First-principles data

With hybrid DFT (HSE06), we obtain for a Si atom (bonded to 3 Si at 2.33 to 2.34 Å and 1 Ge at 2.39 Å; 2.9 Å from the defect's centre; 7.8 Å into the Si0.75Ge0.25 from the interface) at interstitial H (charge +1; 8.1 Å into the Si0.75Ge0.25 from the interface) in a stack of SiO<sub>2</sub> on Si<sub>0.75</sub>Ge<sub>0.25</sub>(001) pseudomorphic to Si (remark: one small model of the interface; the alloy is an ordered stand-in) an IAO partial charge on Si in the ground state of 0.02 e. Calculations on a Si atom (bonded to 2 O at 1.64 to 1.77 Å and 2 C at 1.86 to 1.88 Å; 3.2 Å from the defect's centre; 0.7 Å into the 4H-SiC from the interface) at a Si vacancy (charge +2; 0.7 Å into the 4H-SiC from the interface) in a stack of 4H-SiC(11-20)/SiO<sub>2</sub> interface structure with hybrid DFT (HSE06) (remark: one small model of the interface; includes a wider rearrangement of the stack; atoms move off their sites) yield an IAO partial charge on Si in the ground state of 1.41 e. Calculations on a Si atom (bonded to 2 Si at 2.35 to 2.37 Å, 1 Ge at 2.39 Å and 1 Sb at 2.56 Å; bonded to the added Sb; 1.8 Å into the Si0.75Ge0.25 from the Si0.75Ge0.25/SiO2 interface at the channel's upper face) at a Si dangling bond (backed by one Ge, one O and one Si) with Sb in place of the Si (charge 0; 0.3 Å into the Si0.75Ge0.25 from the Si0.75Ge0.25/SiO2 interface at the channel's upper face) in a stack of HfO<sub>2</sub>/SiO<sub>2</sub>/strained-Si<sub>0.75</sub>Ge<sub>0.25</sub>(001) stack (Si in-plane lattice parameter) with hybrid DFT (HSE06) (remark: one small model of the interface; the alloy is an ordered stand-in) yield an IAO partial charge on Si in the ground state of -0.13 e.